Within rSCAN, Sb at the Si position (site 2 of 2) in α-SrSiO₃ (1 in 6) is found to have a total magnetic moment per cell of 1 μ_B and a largest on-site spin moment of 0.268 μ_B.

La2Sb in P4/nmm was studied in BLYP, where its calculated bandgap equals 0.00 eV. In experiments on La2Sb (I4/mmm), the band gap is 0 eV (a metal, no gap).

Within PET-OMat-S (machine-learned potential), TaWAs₃ in #12 (remark: without LO-TO splitting) is found to have a top zone-centre optical mode of 276 cm-1.

a (111)-oriented Cu3Au-type Ni₃Pt surface (4.2 Å film) was studied in PBEsol+SOC, where its work function equals 5.31 eV.